crystal & system & theory & remark & result \\
\hline
zircon (ZrSiO$_{4}$) & Mo interstitial defect ($\mathrm{Mo_{i}}$), in the energetically most favorable arrangement on its migration route & HSE06 & not checked against measurements & defect relaxation volume in charge state +2 at E$_{F}$ = E$_{VBM}$ 12.7 Å³; relaxation volume in charge state +2 with the Fermi level at the conduction band minimum 21.5 Å³ \\
adsorbate-free Ru(0001) & band of the rock of CH3 bonded to Ga (the lower in wavenumber of 2 such; 3 modes per cell) at the reacting site after the step GaMe3 → GaMe2* + Me*, slab model with a cell area of 1.0 nm² & rev-vdW-DF2 & such values missed their lab check in r2SCAN+rVV10; the product may have lower forms & intensity-weighted band center in the harmonic approximation 651 cm-1 \\